| Compound | Symmetry | Case | Method | Remark | Result |
|---|---|---|---|---|---|
| amorphous SiO2 with 4.1 F per nm² | - | ligand transfer F* + Al(C2H5)3 → C2H5* + AlF(C2H5)2, which hands C2H5 to a top Si atom (originally bonded to 3 O and 1 F), 1.45 nm² cell | transition-state theory on ωB97M-V//r2SCAN+rVV10 | r2SCAN+rVV10 missed its lab check on barriers; a higher saddle may lie on the way; one patch of a glass that a learned potential made; the surface is metastable, as it has a lower form | log10(k/s⁻¹) from the adsorbed state at 150 °C 0.5; log10(k/s⁻¹) from the adsorbed state at 250 °C 2.7; log10(k/s⁻¹) from the adsorbed state at 350 °C 4.2 |
| amorphous InGaZnO4 | - | O atom (bonded to 1 In, 1 Ga and 1 Zn; 2.62 Å from the defect) at an O vacancy holding one H (charge -1; as H on metal; the missing O was bonded to 1 In, 2 Ga and 1 Zn; nearest metals Ga at 1.5 Å, Zn at 1.7 Å, In at 2.4 Å, Ga at 2.5 Å and Ga at 2.9 Å) | r2SCAN meta-GGA | not checked against measurements; a learned potential made the glass; it may ionize in a larger cell; metals trap two of the electrons, and in HSE06 such forms are almost never as stable as charge +1; without the cell's charged background, about 0.2 eV higher per unit of positive charge; with the core hole its sign may differ | initial-state ΔBE(O 1s) vs. the O mean in the defect-free film -0.36 eV; defect-induced initial-state shift in the O 1s binding energy of the same atom -0.09 eV |
| O-terminated TiN(111) (1 ML of O on the sites of the next N layer, with H on one third of the O atoms) | - | Zn atom (in C2H5Zn; bonded to C, and to 3 O of the surface) of the adsorbed product of the step O-H* + ZnEt2 → O-ZnEt* + C2H6, coverage 1.08 × 10¹⁴ cm⁻² | r2SCAN ΔSCF on r2SCAN+rVV10 geometries | its lab check passed, but had no case like this; an idealized termination; its calibration, in a metal, may not carry over; the product may have lower forms | Zn 2p3/2 BE (vs. E_F, one-point calibration to experiment) 1022.41 eV |
| protonolysis reaction AlH(CH3)(NH2)(g) + NH3(g) → AlH(NH2)2(g) + CH4(g) | - | - | r2SCAN-D4//ωB97X-D3(BJ) | - | ΔH of reaction at 298 K -92.8 kJ/mol |
| fluorinated monoclinic HfO2(001), with 7.6 bridging F per nm² | - | C atom (bonded to 2 H, C and Zn) of intact adsorbed ZnEt2, coverage 0.95 per nm² | HSE06 ΔSCF on r2SCAN+rVV10 geometries | not checked against measurements; one of several forms of this termination; the surface is metastable, as it has a lower form | C 1s binding energy shift referenced to C bonded to 2 H, C and Zn in gaseous diethylzinc -0.40 eV |
| HBr adsorbed on GaN(10-10), with one OH on each top Ga and one H on each top N | - | coverage 1.01 per nm², intact | r2SCAN+rVV10 | at best metastable, as a reacted form is lower in r2SCAN+rVV10 | surface deformation energy 0.05 eV; adsorbate distortion energy 0.00 eV; adsorbate-slab interaction energy, excluding deformation energies -0.37 eV; adsorption energy contribution from nonlocal vdW correlation -0.16 eV; ΔE_ZPE on adsorption 0.04 eV; highest harmonic wavenumber of the adsorbate 2574 cm⁻¹ |
| dissociation step H2(a) → 2 H(a) over Rh(211) with an acac surface density of 2.2 nm⁻² | - | 1.78 nm² cell, acac: acetylacetonate | RPBE//rev-vdW-DF2 | - | reverse barrier referenced to the products adsorbed separately 0.47 eV; apparent activation barrier, referenced to the gas-phase reactant -0.03 eV |
| amorphous Ga-Zn-O with Ga:Zn = 1:1 | - | Zn atom (bonded to 4 O at 1.88 to 2.01 Å), defect-free quenched configuration #3 | LAK on r2SCAN geometries | such values missed their lab check; a learned potential made the glass | ⁶⁷Zn NQCC (C_Q) -18.2 MHz |
| BAs (F-43m) at a substitutional Cd doping level of 5.7×10²⁰ cm⁻³ (B-site dopant fraction x = 1.56%) | - | periodic dopants in the neutral charge state, lattice vectors of the r2SCAN-relaxed undoped host, spin-orbit effects omitted | HSE06 on r2SCAN geometries | not checked against measurements; its carriers are neither clearly free nor bound; the valence band edge is ill-defined | computed in-gap impurity band centroid above the valence band edge 0.10 eV; computed E_min − E_VBM for the impurity band in the gap -0.14 eV; computed maximum energy of the in-gap impurity band (IB), referenced to E_v 0.32 eV; fractional occupation of the impurity band in the band gap 81 %; Cd contribution to the impurity band in the band gap 11 %; degree of localisation of the in-gap impurity band on the atoms neighbouring Cd 25 % |
| SiF3-OSi(OH)3 + H2O Si-O bond-cleavage step in water with CH3COOH help, on a cluster model of SiO2 | - | extra explicit waters: 3, etchant: 1 M, mechanism: associative, path: alternative to the lowest found | ωB97M-V/C-PCM//B3LYP-D4 | this method missed its lab check | Gibbs free energy barrier at 25 °C (largest rise from the reactants or any preceding minimum) 45.3 kJ/mol |
| monoclinic ZrO2 | P21/c | Sc on Zr's site next to Ta on Zr's site, charge +1, spin 1/2, about C1 symmetry, nucleus: O with 1 Sc at 2.06 Å and 2 Zr at 2.07 to 2.12 Å, 2.84 Å from the atom with the most spin | DD-PBE0 on HSE06 geometries | - | isotropic ¹⁷O hyperfine constant A_iso -6.58 MHz; ¹⁷O anisotropic hfi parameter (A∥ − a)/2 -7.75 MHz; ¹⁷O quadrupole coupling constant 0.90 MHz; Voronoi spin population of the atom 0.045 electrons |
| aqueous conversion of [TiF2(OH)(H2O)3] (octahedral, doublet) to [TiF2(OH)(H2O)2] (trigonal bipyramidal, doublet) | - | stoichiometry completed with H₂O(l) | PBE0-D3(BJ)/SMD//B3LYP-D4 with no outer waters | not checked against measurements | standard free energy change ΔG° at 25 °C 4.0 kJ/mol |
| the reaction CH3CH(CH3)OH* → CH3CH(CH2)OH* + H* on Mo(110) precovered with 8.0 Cl per nm² | - | 1.12 nm² cell | RPBE//rev-vdW-DF2 | the barrier may be too high, as the path starts above the reactants' lowest state; the layer rearranges into a higher form than its reference, and a lower one may exist | apparent activation barrier, referenced to the gas-phase reactant 2.77 eV; transition-state destabilization relative to the clean surface, both energies referenced to the gas (positive = less stable) 1.93 eV |
| amorphous In-Zn oxide (In:Zn = 1:1) | - | Zn atom (neighbours O at 1.87, 1.93 and 2.15 Å; H at 1.54 Å; nearest metal Zn at 2.83 Å; 1.54 Å from the defect) at an O vacancy with one H 3.6 Å away (charge -1; as H on metal; the missing O was bonded to 1 In and 3 Zn; the metals nearest to the vacant site are In at 2.0 Å, Zn at 2.1 Å, In at 2.4 Å, In at 2.6 Å and Zn at 3.1 Å) | r2SCAN meta-GGA | such values missed their lab check; a learned potential made the glass; it may ionize in a larger cell; metals trap two of the electrons, and in HSE06 such forms are almost never as stable as charge +1 | ⁶⁷Zn NQCC (C_Q) 36.6 MHz; electric field gradient asymmetry parameter 0.60 |
| alpha-alumina | - | nearest-neighbor La_Al–Y_Al pair, charge +1, spin 1/2, about C1 symmetry, nucleus: Al with 6 O at 1.84 to 1.97 Å, 1.87 Å from the atom with the most spin | r2SCAN on HSE06 geometries | - | ²⁷Al quadrupolar coupling constant 2.22 MHz; Voronoi spin population of the atom -0.004 electrons |
| hydrogenated amorphous silicon, with 10% H (modelled as H12Si108) | - | reaction Si-H + CH3OH → Si-OCH3 + H2 of one molecule with one Si-H bond, at one 1.5 Å bond picked as typical, with the attacked Si bonded to H at 1.50, Si at 2.33, Si at 2.35 and Si at 2.48 Å, and the leaving H to 1 Si | PBE0-D3(BJ) on r2SCAN+rVV10 geometries | barely checked against measurements; a learned potential made the glass; other bonds change too; some cells of the glass have a lower form; probably about 0.2 eV too low, to judge by coupled cluster on molecules; the highest of 2 saddles | ΔE‡ (relative to the separated gas molecule and glass) 2.09 eV |
| N segregated to the coincidence interface between Cu(111) and Al-terminated wurtzite AlN(0001) | - | one impurity atom per 0.72 nm², near-coincidence match of 13:9 surface cells, in-plane rotation 13.9°, misfit accommodated by straining AlN -2.2% and -2.2% | RPBE | not checked against measurements; an idealized interface, with no sites tried inside the AlN | E_seg,min (from a bulk Cu interstitial site, negative if bound) -1.62 eV |
| gas-phase dissociative ionization e⁻ + MnCp(CO)(OH2) → Mn(CO)(OH2) + Cp⁺ + 2 e⁻ | - | - | PBE0-D3(BJ)//ωB97X-D3(BJ) | not checked against measurements; a ground state's spin is unsure | reaction threshold energy from thermochemistry at 0 K 11.71 eV |
| hexagonal AlN (aluminum nitride) | P63mc | brittle cleavage along a (10-10) sheet of Sn solutes occupying Al lattice sites, wurtzite, 1.62 Sn atoms/nm² (1 per 4 primitive surface cells), charge-neutral supercell, cleaved across an interlayer spacing of 1.79 Å, both faces terminated by Al and N | PBEsol on rescaled r2SCAN geometries | not checked against measurements | change in rigid work of separation per Sn atom relative to the pure crystal -2.66 eV; maximum traction under rigid separation (estimated at the r2SCAN peak-traction opening) 37.4 GPa; relative change in maximum cleavage stress with respect to the pristine crystal, estimated at the separation where the r²SCAN traction peaks -11.2 % |
| H_i near the a-HfO2/a-Al2O3 interface | - | 1.9 Å inside a-Al2O3 from interface 1, coordinated by 1 O (q = +1) or 2 Al (q = -1) | HSE06 hybrid DFT | one site in one model; the H stays a proton, with its electrons on the stack's own atoms | net spin moment, q = 0 1 Bohr magnetons; shortest bond distance from the H atom, to a neighbouring O, charge state 0 1.016 angstrom; partial charge of the hydrogen atom from intrinsic atomic orbitals, charge state 0 0.28 e; largest atomic Hirshfeld spin population, on Al, charge state 0 0.30 Bohr magnetons |
| OH on S's site in free-standing monolayer GeS (puckered) | - | - | HSE06 hybrid DFT | not checked against measurements | formation energy when neutral (from O2 gas, H2 gas and α-S) -0.60 eV |
| reaction Ru(dmbd)(CO)3* + O* → Ru(CO)3* + CH3C(CH2)C(CH3)CH2O* on Ru(10-15) | - | dmbd: 2,3-dimethylbutadiene | harmonic transition-state theory on optB88-vdW//rev-vdW-DF2 | the same calculation in rev-vdW-DF2 missed its lab check on barriers; the barrier may be far too high, as the path may not begin at the reactant's lowest pose | base-10 logarithm of the per-site forward rate constant in s⁻¹ at 200 °C and unit coverages -6.2; base-10 logarithm of the per-site forward rate constant in s⁻¹ at 300 °C and unit coverages -2.7; base-10 logarithm of the per-site forward rate constant in s⁻¹ at 400 °C and unit coverages -0.3; log10 k_b (s⁻¹ per site, unit coverages) at 300 °C -1.2 |
| amorphous Ga-Zn-O with Ga:Zn = 2:1 | - | O atom (bonded to 3 Ga at 1.84 to 2.22 Å), defect-free quenched configuration #3 | r2SCAN with semicore states | such values missed their lab check; a learned potential made the glass | oxygen-17 quadrupolar coupling C_Q 5.75 MHz |
| amorphous In-Ga-Zn-O (In:Ga:Zn = 4:1:1) | - | O atom (bonded to 3 In; 3.86 Å from the defect) at an O vacancy with one H 4.0 Å away (charge -1; as H on metal; the missing O was bonded to 4 In; the metals nearest to the vacant site are In at 1.7 Å, In at 1.9 Å, In at 2.0 Å, Zn at 3.7 Å and Ga at 3.8 Å) | r2SCAN meta-GGA | not checked against measurements; a learned potential made the glass; metals trap two of the electrons, and in HSE06 such forms are almost never as stable as charge +1; without the cell's charged background, about 0.2 eV higher per unit of positive charge; with the core hole its sign may differ | initial-state ΔBE(O 1s) vs. the O mean in the defect-free film -0.19 eV; defect-induced initial-state shift in the O 1s binding energy of the same atom 0.05 eV |